{"formula": "C1 W2", "sg": "P-31m", "case": "Li_i", "xc": "r²SCAN", "remark": "not checked against measurements", "heat of solution of Li from bulk lithium [eV]": 2.76}